DFT results

* AuCs3Ge4(100) (space group Pmmn, #59), 10.7 Å thick: SevenNet-0 (machine-learned potential) surface energy 0.11 J/m²
* CrMoWC3(11-20) (space group P3m1, #156), 5.7 Å thick: r²SCAN surface energy 3.57 J/m²
* Sc4RhInGa2 (space group R-3m), (10-10) surface, 4.1 Å film: HSE06 (remark: doubtful: it includes the strain energy of another functional's geometry) surface energy 1.37 J/m²
* AlRbO2(110) (space group I-42d, #122), 15.8 Å thick: r²SCAN+D3(BJ)-ATM surface energy 1.40 J/m²
* BiCa4Te2I(100) (space group I4/mmm, #139), 15.8 Å thick: r²SCAN+rVV10 surface energy 0.45 J/m²
* TiScGe4(010) (space group Amm2, #38), 3.7 Å thick: HSE06 (remark: doubtful: it includes the strain energy of another functional's geometry) surface energy 1.36 J/m²
* Fe3Ni5 (space group R3m), (11-20) surface, 6.2 Å film: PBEsol surface energy 2.65 J/m²
* Ru5V7(010) (space group Cmmm, #65), 6.3 Å thick: PET-MAD-S 1.6 (machine-learned potential) surface energy 2.57 J/m²